Computed values

Ti(C$_6$H$_6$)$_2$(g) + 1/3 Si$_3$H$_8$(g) → TiSi(s) + 2 C$_6$H$_6$(g) + 4/3 H$_2$(g)
functional: r²SCAN+rVV10//rev-vdW-DF2
remark: this method missed its lab check, putting depositions too far uphill
reaction energy from total electronic energies: -1.67 eV
free energy of reaction, ΔG$_r$, at 200 °C and a partial pressure of 1 bar for each gas: -2.77 eV
free energy of reaction, ΔG$_r$, at 300 °C and a partial pressure of 1 bar for each gas: -2.99 eV
free energy of reaction, ΔG$_r$, at 400 °C and a partial pressure of 1 bar for each gas: -3.22 eV